With PBE0, we obtain for MgHgZn2Te2Se2 [C2] (remark: doubtful: it includes the strain energy of another functional's geometry) an energy of mixing from MgHgZn2Se4 and MgHgZn2Te4 in the I-42m structure of 9.836 meV/atom.